First-principles data

formula	symmetry	system	experiment	functional	remark	result
In₄Ga₃Sb₇	I4̄m2	neutral native Ga interstitial, 28-atom supercell	-	r2SCAN meta-GGA	-	computed HOMO-LUMO gap 0.000 eV
CoNi₂Al₂	R3̄m	-	-	HSE06 hybrid DFT	doubtful: it includes the strain energy of another functional's geometry	ΔEf -0.2 eV/atom
CdSn₅Se₆	C2/m	(010)-oriented surface, 6.3 Å slab	-	HSE06 hybrid DFT	doubtful	work function φ 4.3 eV
Ca₂SnO₄	Pbam	Cu at the Ca position, 1-in-8 replacement	undoped Ca2SnO4 (Pbam): band gap = 5.05 eV	HISS	-	computed largest Eg near the Fermi energy 4.834 eV; computed HOMO-LUMO gap 4.834 eV; net magnetic moment of the simulation cell (spin only) 1 Bohr magnetons; largest single-site spin moment (m_max) 0.780 Bohr magnetons
BaAuBiSe₃	P2₁/m	(100)-oriented surface, 8.4 Å slab	-	r2SCAN meta-GGA	doubtful: it includes the strain energy of another functional's geometry	E_surf 0.4 J/m^2
In2W3O12	Pbcn	(100) surface, 13.5 Å film	-	HSE06 hybrid DFT	-	E_surf 0.3 J/m^2
Ga5ScN6	Pmm2	-	-	DFT (PBEsol)	-	ΔEf -0.8 eV/atom
HfZr2Ag	P4/mmm	(110) surface, 11.1 Å film	-	SCAN+rVV10	-	computed electronic band gap 0.0 eV